Compound; Space group; Theory; Result
Co3Ni2Rh; P-62m, no. 189; r²SCAN+rVV10; volume 11 Å³ per atom
KAg2VS4; I-42m; r²SCAN+rVV10; "density 3.95 g/cm³; energy above competing phases 19 meV/atom; cohesive energy 3.83 eV/atom"
FI4Nb; I4/m, no. 87; r²SCAN+rVV10; magnetic moment 0.0 μB per atom
Au3BrS; R3m, no. 160; vdW-DF3-opt2; volume 25 Å³ per atom